First-principles data

We ran DFT-PBE on the (11-20) facet of ZrV2CN2 (P3m1) (9.1 Å slab) and found that its calculated E_gap is 0.00 eV.